Simulation summary

| Crystal | Space group | System | Method | Remark | Result |
|---|---|---|---|---|---|
| amorphous In-Ga-Zn oxide (In:Ga:Zn = 4:2:3) | - | O atom (bonded to 1 In, 1 Ga and 1 Zn; 3.36 Å from the defect) at interstitial H (charge -1; as a hydroxyl; nearest metals Zn at 2.7 Å, Ga at 2.7 Å, Zn at 2.7 Å, In at 2.8 Å and In at 3.0 Å) | r2SCAN | such values missed their lab check; a learned potential made the glass; metals trap two of the electrons, and in HSE06 such forms are almost never as stable as charge +1; includes a lasting rearrangement of the glass | ¹⁷O NMR quadrupolar coupling parameter C_Q 4.22 MHz; asymmetry parameter η of the electric field gradient tensor 0.59 |
| I2(ads) → 2 I(ads) on mixed-terminated (Al/Ir) IrAl(110) | - | - | r2SCAN+rVV10//rev-vdW-DF2 | the same calculation in rev-vdW-DF2 missed its lab check; no saddle, as the path falls straight to the products; a reactant or product has no intact minimum | energy of the highest point on the proposed path relative to the gas-phase reactant -1.21 eV |
| amorphous InGaZnO_x (In/Ga/Zn molar ratio 2/1/1) | - | O atom (bonded to 2 In, 1 Ga and 1 Zn at 1.85 to 2.38 Å), defect-free, quenched sample 1 | HSE06 on r2SCAN geometries | such values missed their lab check; a learned potential made the glass | ¹⁷O NMR quadrupolar coupling parameter C_Q 3.31 MHz |
| the aqueous equilibrium [TiO(OH)4]²⁻ + C6H6O2 ⇌ [TiO(C6H4O2)(OH)2]²⁻ + 2 H2O | - | ligand, in any protonation state: catecholate | PBE0-D3(BJ)/SMD//B3LYP-D4 with no outer waters | not checked against measurements, and ωB97M-V/SMD's mean absolute error on binding constants is 8.1 log units | base-10 logarithm of the equilibrium constant at 25 °C 13.4 |
| cobalt disilicide | Fm3̄m | hydrogen atoms inserted at random interstitial positions, 12.1 per 100 lattice sites | r2SCAN on PBEsol geometries | not fully relaxed | approximate Co share of the projected DOS at the Fermi level 77 %; approximate Si share of the projected DOS at the Fermi level 23 %; approximate H share of the projected DOS at the Fermi level 0.0 % |
| dititanium nitride | P4₂/mnm | titanium-site cobalt (CoTi), rich limits set by the pure elements or spontaneous vacancies, ignoring other compounds | r2SCAN | not checked against measurements | Co impurity formation energy in the Ti-rich limit, referenced to bulk Co 2.61 eV; Co impurity formation energy in the N-rich limit, referenced to bulk Co 0.41 eV |
| rhodium | Fm3̄m | vacancy-assisted titanium migration, on Rh's site, paired with a vacancy of Rh | optB86b-vdW on r2SCAN geometries | the same calculation in r2SCAN missed its lab check on differences between solutes | Q with thermal equilibrium vacancies 3.91 eV; Q at fixed vacancy concentration 1.86 eV |
| ruthenium aluminide | Pm3̄m | oxygen trapped by the aluminum vacancy, O next to 2 Al and 2 Ru, one Ru atom moved from its own site to a site of Al | r2SCAN | rough, from a coarse k-mesh | V_rel 2.6 Å3 |
| layered hexagonal (held flat) Al0.67Sc0.33N with Ga on 8.33% of the cation sites | - | clamped to the wurtzite phase's (0001) plane at +3% biaxial strain, one quasi-random Al28Sc16Ga4N48 cell | r2SCAN+rVV10 | - | ECN(N) 4.2; mean bond length at N sites 1.982 angstrom |
| InGaZnO₄ in the amorphous state | - | In atom (neighbours O at 2.01, 2.07, 2.12, 2.18 and 2.44 Å; nearest metal Zn at 3.00 Å; 4.78 Å from the defect) at an O vacancy (charge +1; the missing O was bonded to 2 In and 1 Zn; nearest metals In at 1.9 Å, In at 2.2 Å, Zn at 2.5 Å, Ga at 3.4 Å and Ga at 3.6 Å) | HSE06 on r2SCAN geometries | a learned potential made the glass; this form is never the stable one in HSE06 | s-projected atomic spin population (PAW sphere) 0.001 electrons; spin-up minus spin-down p occupancy of the atom's PAW sphere 0.000 electrons; d spin density integrated over the atom's PAW sphere 0.000 electrons |
| capture of a free electron by vapor-phase (CF₃)₂CO with dissociation to CF₃CO⁻ + CF₃ | - | parent molecule: hexafluoroacetone | ωB97M-V//ωB97X-D3(BJ) | not checked against measurements | thermodynamic threshold (T = 0 K) 1.94 eV |
| amorphous HfO₂ with 6.7 OH/nm² | - | band of the bend of OH bonded to two Hf (the 3rd highest in wavenumber of 5 such; 3 modes per cell), 1.2 nm² cell | r2SCAN+rVV10 | such values missed their lab check in r2SCAN+rVV10; one small patch, and a learned potential made the glass | lowest harmonic normal-mode frequency within the band 783 1/cm; harmonic frequency ω of the band's highest-frequency mode 825 1/cm; harmonic vibrational frequency for an electric field normal to the surface 796 1/cm; ν̃_harm for in-plane polarised light 801 1/cm |